[r2SCAN+rVV10 with HSE06 band edges] 1L-MgCl2/1L-ZrNBr (remark: this method failed a lab check: barrier for holes): hole barrier from the lower sheet into the upper = 2.20 eV
[r2SCAN+rVV10 with HSE06 band edges] Cmcm ScSi(001) on R-3c CaCO3(10-14) (remark: this method failed a lab check: a barrier's change between two metals on one substrate): electron barrier = 2.78 eV, hole barrier = 4.36 eV